Computed values

When La6Pt4Sn (Cmcm, No. 63) is calculated with DFT-r2SCAN, the states at the Fermi level per eV per atom of its element (La 5d) is 0.65, the states at the Fermi level per eV per atom of its element (La 4f) is 0.081, the states at the Fermi level per eV per atom of its element (Pt 5d) is 0.061, the states at the Fermi level per eV per atom of its element (Sn 5s) is 0.021 and the states at the Fermi level per eV per atom of its element (Sn 5p) is 0.34.
When TlMoO2(PO4) (Fddd, No. 70) is calculated with DFT-r2SCAN, the electron mass (along a) is 2.6 m_e, the electron mass (along c) is 3.8 m_e and the electron mass (along b) is 8.9 m_e.
We ran DFT-r2SCAN on SrMg2Zn2Sn2 (R-3m) and found that its interband ε2 (0.5 eV) is 1.6, its interband ε2 (0.75 eV) is 10, its interband ε2 (1 eV) is 31, its interband ε2 (1.25 eV) is 32, its interband ε2 (1.5 eV) is 32 and its interband ε2 (2 eV) is 27.
When CaMoO3 (P21/c, No. 14) is calculated with r2SCAN+U, the largest spin moment within a sphere is 1.05 μB, the mean spin splitting in the top 1 eV of filled states is 0.016 eV, the mean spin splitting in the bottom 1 eV of empty states is 0.022 eV and the best other order less best altermagnet is 14 meV per magnetic atom.
When LaAuZn2In (I-4m2, No. 119) is calculated with DFT-r2SCAN, the formation energy is -0.53 eV/atom.
When EuYAgTe3 (Cmcm) is calculated with r2SCAN+rVV10, the mean electron effective mass is 0.74 m_e.
We ran DFT-r2SCAN on SrIrAl4Si2 (P4/mmm, No. 123) and found that its quadrupole coupling size (Al) is 10.2 MHz, its highest NQR line (Al) is 2.78 MHz, its field gradient Vzz (Si) is 1.53 ×10²¹ V/m² and its field gradient's asymmetry (Si) is 0.00.
We ran DFT-r2SCAN on TlLa3O6 (Cmc21, No. 36) and found that its volume is 16.7 Å³/atom.
We ran r2SCAN+rVV10 on LaAg2SbSe4 (Imma, No. 74) and found that its field gradient Vzz (La) is -2.46 ×10²¹ V/m², its field gradient's asymmetry (La) is 0.48, its quadrupole coupling size (La) is 12.3 MHz, its highest NQR line (La) is 2.57 MHz, its field gradient Vzz (Sb) is -1.70 ×10²¹ V/m² and its field gradient's asymmetry (Sb) is 0.13.
When YZn3N3 (P63/mmc, No. 194) is calculated with DFT-r2SCAN, the electrons per atom (filled shells, Y 4d) is 1.6, the band centre from the valence band top (filled shells, Y 4d) is -3.57 eV, the electrons per atom (filled shells, Zn 3d) is 10, the band centre from the valence band top (filled shells, Zn 3d) is -6.59 eV, the electrons per atom (filled shells, N 2p) is 4.6 and the band centre from the valence band top (filled shells, N 2p) is -3.17 eV.
When NaErCl4 (P2/c) is calculated with r2SCAN+rVV10, the nearest neighbours (Er–Cl) is 2.52 Å and the nearest neighbours (Na–Cl) is 2.72 Å.
When CoNb2O6 (C2/m) is calculated with DFT-HSE06, the sizes of the largest moments within atomic spheres (Co) is 2.60 μB.
When Hf4InGaC2 (P-6m2, No. 187) is calculated with DFT-r2SCAN, the reflectance (450 nm) is 46 %, the reflectance (550 nm) is 48 %, the reflectance (633 nm) is 52 % and the reflectance (650 nm) is 52 %.
When BaCa3Pd8 (P3m1) is calculated with DFT-r2SCAN, the volume is 19.6 Å³/atom.
We ran DFT-r2SCAN on BaPd2Al3 (Cmcm, No. 63) and found that its plasma frequency is 3.22 eV, its rms Fermi velocity is 4.47 ×10⁵ m/s, its resistivity times mean free path is 22.7 ×10⁻¹⁶ Ω m², its lowest plasma frequency is 2.61 eV, its highest plasma frequency is 3.64 eV and its resistivity times mean free path along best axis is 15.3 ×10⁻¹⁶ Ω m².
We ran DFT-r2SCAN on BaCo2Ga9 (P6/mmm, No. 191) and found that its wavelength (dip in reflectance) is 420 nm and its reflectance (dip in reflectance) is 56 %.